Computed values

rock-salt CsF (Fm-3m) by DFT (LDA) → hole mass (harmonic mean over directions) 1.884 m_e
rhombohedral AlB4P3As2 (R3m, rhombohedral) by GFN1-xTB (tight binding) → hole mass (harmonic mean over directions) 0.341 m_e, shear modulus (Hill average) 80.88 GPa, Young's modulus (Hill average) 200.1 GPa, elastic constant C11 255.0 GPa, elastic constant C12 58.24 GPa
monoclinic Ba2CdIn2O6 (C2/m, monoclinic) by DFT-PBEsol (remark: doubtful) → hole mass (harmonic mean over directions) 2.673 m_e
tetragonal MgGa2GeN4 (I-4, tetragonal) by AM05 → hole mass (harmonic mean over directions) 0.462 m_e
trigonal CaAg2Te2 (P-3m1, trigonal) by DFT-PBEsol → hole mass (harmonic mean over directions) 0.211 m_e, shear modulus (Hill average) 14.39 GPa, Young's modulus (Hill average) 39.41 GPa, elastic constant C11 76.61 GPa, elastic constant C12 40.78 GPa
monoclinic Au2MgSiO4 (C2/m, monoclinic) by PBEsol+D3(BJ) (remark: doubtful: the gap is so narrow that the bands may be inverted) → hole mass (harmonic mean over directions) 0.461 m_e
Al4AsSb3 (Pmm2) by OFR2 (remark: doubtful) → hole mass (harmonic mean over directions) 0.217 m_e
trigonal Cd3MgSe2Te2 (P3m1, trigonal) by DFT (LDA) → hole mass (harmonic mean over directions) 0.219 m_e